Computed values

Compound & Space group & System & Theory & Remark & Result & expt. \\
\hline
wurtzite gallium phosphide(10-10) surface & - & 13.4 Å thick layer & revPBE & - & IP 5.23 eV & GaP (F-43m): ionisation energy 6.01 eV \\
PtHfSe2Te2 & Pm & ultrathin sheet, 2 layers thick & optB88-vdW & doubtful & E_vac − EF 4.43 eV & - \\
zirconium(IV) nitride & I4_1/amd & C(N) defect, 1-in-16 replacement & SevenNet-l3i5 (machine-learned potential) & - & substitutional energy 2.98 eV & - \\
NbTa2HfC4 & P2/m & v(Ta)^× defect (site 2 of 2), 32-atom host supercell & r²SCAN & - & near-Fermi-level density of states (DOS, window half-width ≈ 0.4 eV) 0.242 states/eV per atom & - \\
Sr2MgWO6 & I4/m & (100) surface, 11.1 Å film & PBE & - & E_vac − E_CBM 3.54 eV & - \\
O3-type NaCrS2 & R-3m & (11-20) surface, 8.8 Å film & r²SCAN & - & E_vac − E_CBM 4.05 eV & - \\
MoSeTe & R3m & ultrathin sheet, 2 layers thick & MACE-MPA-0+D3(BJ) (machine-learned potential) & - & cleavage energy 0.61 J/m2 & - \\
Cu2InAlO4 & P-3m1 & - & MACE-MPA-0 (machine-learned potential) & - & atomic volume 12.3 Å^3/atom & - \\
IrLaSi3(100) surface & I4mm & 8.5 Å thick layer & r²SCAN+rVV10 & - & E_vac − EF 4.15 eV & - \\
galena (PbS) & Fm-3m & (110) surface, 8.5 Å film & SCAN & - & E_vac − E_CBM 3.28 eV & PbS (Fm-3m): electron affinity 4.6 eV (300 K) \\
gallium selenide & - & v(Ga)^× defect in a sheet, -0.8% in-plane biaxial strain, 36-atom supercell & LDA & doubtful: the moment doesn't fit the electron count, so bands are partly filled on this k-mesh & net spin magnetic moment per cell 0.620 Bohr magnetons; maximum site-projected spin moment 0.027 Bohr magnetons & - \\
hexagonal diamond silicon(11-20) surface & - & H-terminated 3.8 Å slab & PBE & - & E_vac − E_CBM 2.58 eV & - \\
Si3CGe2(100) surface & Imm2 & 9.0 Å thick layer & r²SCAN & doubtful: it includes the strain energy of another functional's geometry & γ_surf 1.15 J/m2 & - \\
nickel disilicide(111) surface & Fm-3m & 18.7 Å thick layer & LDA & doubtful: it includes the strain energy of another functional's geometry & γ_surf 1.30 J/m2 & - \\
VZrC2(11-20) surface & R-3m & 4.7 Å thick layer & LDA & doubtful: it includes the strain energy of another functional's geometry & γ_surf 3.47 J/m2 & - \\
Al6N5P & P3m1 & - & PBEsol & - & near-Fermi-level density of states (DOS, window half-width ≈ 0.4 eV) 0.081 states/eV per atom & - \\